Computed values

compound; symmetry; functional; remark; formation energy referenced to the Pm phases of Ga3AlAs4 and In3AlAs4 [meV per atom]
InGa5Al2As8 (indium gallium aluminum arsenide); Pm; PBE; doubtful: it includes the strain energy of another functional's geometry; 6.375
In5GaAl2As8; Pm; PBE; doubtful: it includes the strain energy of another functional's geometry; 2.083